CsScS2 (R3m), (11-20) surface, 9.6 Å film | DFT-HSE06 | valence band maximum below the vacuum level: 4.3 eV